{"formula": "orthorhombic TiCoPtAl", "sg": "Pmma, #51", "case": "+0.75% [010] uniaxial strain", "xc": "r2SCAN-L", "average DOS within approximately ±0.2 eV of the Fermi level [states/eV per atom]": 0.686}
{"formula": "trigonal Hf2Ni3CuAl2", "sg": "P3m1, #156", "case": "external pressure of 6 GPa", "xc": "DFT-LDA", "average DOS within approximately ±0.2 eV of the Fermi level [states/eV per atom]": 0.442}
{"formula": "Na3GaI4", "sg": "I4/mmm", "xc": "DFT (PBEsol)", "cell volume per atom [A^3/atom]": 33}
{"formula": "triclinic C4H24Cl2N8NiO8Te4", "sg": "P-1, #2", "xc": "DFT-LDA", "remark": "doubtful: it includes the strain energy of another functional's geometry", "ΔH_f [eV atom⁻¹]": -0.4}
{"formula": "Ta4AlW5", "sg": "P4/mmm", "xc": "PET-OMat-S (machine-learned potential)", "remark": "without LO-TO splitting", "ω_max(Γ) [cm^-1]": 334}
{"formula": "Sr3NiN2O", "sg": "P4/mmm", "xc": "M06-SX", "largest local spin magnetic moment μ_spin [Bohr magnetons]": 1.283}
{"formula": "InPd2SnBi", "sg": "C2/m", "xc": "DFT (PBEsol)", "minimum optical phonon frequency ω_min at the Γ point (imaginary modes negative) [cm^-1]": 42.86}
{"formula": "triclinic C18H12N6NiS4", "sg": "P-1, #2", "case": "external pressure of 2 GPa", "xc": "rVV10", "computed VBM–CBM gap [eV]": 0.9}
{"formula": "cubic Nb3Au", "sg": "Pm-3n, #223", "experiment": "Debye temperature 280 K (A15, calorimetric)", "xc": "HSEsol", "average DOS within approximately ±0.2 eV of the Fermi level [states/eV per atom]": 1.223, "Poisson's ratio (Voigt–Reuss–Hill average)": 0.380, "polycrystalline longitudinal sound velocity [km s⁻¹]": 4.930, "polycrystalline transverse sound velocity [km s⁻¹]": 2.172, "θ_D^el [K]": 282.7}
{"formula": "orthorhombic Mo5Ag3", "sg": "Cmm2, #35", "xc": "EAM (force field)", "cell volume per atom [A^3/atom]": 16}
{"formula": "rhombohedral SrLu2HfO6", "sg": "R-3, #148", "case": "(0001) in-plane biaxial strain of +2%", "xc": "r2SCAN meta-GGA", "remark": "doubtful", "reciprocal of the direction-averaged inverse hole effective mass [m₀]": 1.702}
{"formula": "tetragonal V5Ru3", "sg": "P4/mmm, #123", "xc": "DFT-LDA", "average DOS within approximately ±0.2 eV of the Fermi level [states/eV per atom]": 1.113}